monoclinic ordered Cs2PbSn0.5Ge0.5I6 (#6) by MS2 (remark: doubtful: it includes the strain energy of another functional's geometry) -> ΔHf -1.08 eV atom⁻¹